## CH₃ adsorbed on TiN(111) terminated by a NH monolayer that continues the N sublattice, coverage 1.08 per nm², intact
r2SCAN+rVV10 results
remark: an idealized termination; at best metastable, as a reacted form is lower in r2SCAN+rVV10; a bond of the surface opens
closest bonding distance of adsorbate C to surface N: 1.44 Å
maximum change in C–H bond length upon adsorption: 0.023 Å